Computed values

crystal, system, theory, Ge–N_LG distance (LG: leaving group) [Å], d(Ge–O) of the new bond [Å], angle θ between the newly formed bond and the bond to the leaving group (LG) [deg]
first intermediate in the aqueous cleavage of the Ge-N bond of GeF3-NH2 (a cluster model of the oxidised surface of a nitride of Ge) by HF2⁻, "3 further explicit waters, etchant at 1 mol/L, associative path; at this point: adduct", B3LYP-D4/C-PCM, 1.827, 1.868, 118
the third intermediate in the aqueous cleavage of the Ge-N bond of GeF3-NHGe(OH)3 (a cluster model of the oxidised surface of a nitride of Ge) by HF2⁻, "3 further explicit waters, etchant at 1 mol/L, associative path; at this point: adduct", B3LYP-D4/C-PCM, 1.948, 1.769, 118